Computed values

| Formula | Symmetry | Case | experiment | Theory | Remark | Specific surface energy [J/m²] |
|---|---|---|---|---|---|---|
| Ga2Mg4Nd(2 2 1) surface | P4_2/mnm | - | - | r2SCAN meta-GGA | - | 0.87 |
| KTbTe3Zn(1 3 0) surface | Cmcm | - | - | r2SCAN+rVV10 | - | 0.40 |
| Al3Dy2Fe14(01-12) surface | R3m | - | - | r2SCAN meta-GGA | - | 2.04 |
| C4Ta3Ti(0 0 1) surface | I4/mmm | - | - | r2SCAN meta-GGA | - | 1.70 |
| AlTc2(1 0 7) surface | I4/mmm | - | - | DFT (PBEsol) | - | 3.07 |
| Sc4CoZn3 | Im-3m | (111) surface | - | r2SCAN meta-GGA | - | 1.59 |
| BiFe2O(1 1 4) surface | I4_1/amd | - | - | r2SCAN meta-GGA | perhaps lowered by a distortion | 0.41 |
| As16S17(1 0 -2) surface | P2 | - | - | r2SCAN+rVV10 | - | 0.16 |
| Mo3S4 | R-3 | (21-31) surface | - | r2SCAN meta-GGA | - | 0.54 |
| Mo2O7Zn(1 1 -1) surface | P2_1 | - | - | r2SCAN meta-GGA | - | 0.29 |
| TiW7(01-12) surface | R-3m | - | - | r2SCAN+rVV10 | - | 4.09 |
| Na4O5U(0 0 1) surface | I4/m | - | - | r2SCAN+rVV10 | - | 0.71 |
| Ca5N6Si2(1 1 -1) surface | C2/m | - | - | r2SCAN meta-GGA | - | 1.23 |
| B3V2(1 3 1) surface | Cmcm | - | - | r2SCAN meta-GGA | - | 2.82 |
| AsOYZn(1 0 3) surface | P4/nmm | - | - | r2SCAN+rVV10 | may be polar | 1.12 |
| CdCu2In2Se5(5 0 1) surface | C222_1 | - | - | r2SCAN meta-GGA | - | 0.43 |
| IPr3S8Si2(1 1 0) surface | C2/c | - | - | r2SCAN+rVV10 | - | 0.60 |
| SbSe3Te(0 1 0) surface | P-1 | - | - | r2SCAN+rVV10 | - | 0.32 |
| Lu2O4(2 0 1) surface | C2/m | - | - | r2SCAN meta-GGA | - | 1.17 |
| DyZn5(10-11) surface | P6/mmm | - | - | r2SCAN meta-GGA | - | 1.38 |
| Hf4SiN2 | Cmcm | (131) surface | - | r2SCAN meta-GGA | - | 1.87 |
| Mg3MnNi8(0001) surface | R3m | - | - | r2SCAN meta-GGA | - | 1.85 |
| wurtzite InP(21-30) surface | - | - | InP (F-43m): surface energy 0.86 J/m² ((110) face, fracture surface energy) | r2SCAN+rVV10 | - | 0.77 |
| wurtz-kesterite Ag2S4SiZn(0 1 0) surface | - | - | - | r2SCAN meta-GGA | - | 0.28 |
| Mo7Ti(4 1 1) surface | Im-3m | - | - | r2SCAN meta-GGA | - | 3.33 |
| CuIn5Se4S4 | C2 | (021) surface | - | r2SCAN meta-GGA | perhaps lowered by a distortion | 0.40 |
| Mn2Ga5 | P4/mbm | (100) surface | - | r2SCAN meta-GGA | - | 1.03 |
| CMoTa(2 0 1) surface | C2/m | - | - | r2SCAN meta-GGA | - | 2.98 |
| InPtSr(2 1 0) surface | Pnma | - | - | r2SCAN+rVV10 | - | 0.92 |
| La2Hf2O5S2 | I4/mmm | (001) surface | - | r2SCAN meta-GGA | - | 0.42 |
| KSnO2 | P21/c | (101) surface | - | r2SCAN+rVV10 | perhaps lowered by a distortion | 0.39 |
| Al16Pt3Sc4(1 1 0) surface | P4/mmm | - | - | r2SCAN meta-GGA | - | 1.41 |